First-principles data

Calculations on Zn2Ca7SrBa2 in I4mm (constrained to the Ba2SrCa7Mg2 lattice) with PET-OMat-S (machine-learned potential) yield a frequency of the lowest Γ-point optical mode (negative values denote imaginary frequencies) of 37.86 cm^-1.
Calculations on TaBa2O4 in I4/mmm (pressurized to 6 GPa) with HSE yield a frequency of the lowest Γ-point optical mode (negative values denote imaginary frequencies) of 95.33 cm^-1.
Calculations on Sn2Ge2SSe3 in Pm (under biaxial strain of +2% in the (001) plane) with rVV10 yield a frequency of the lowest Γ-point optical mode (negative values denote imaginary frequencies) of 27.75 cm^-1.
Calculations on ZnAg2SiSTe3 in Cm (constrained to the Ag2CdSiSTe3 lattice) with r²SCAN yield a frequency of the lowest Γ-point optical mode (negative values denote imaginary frequencies) of 37.35 cm^-1.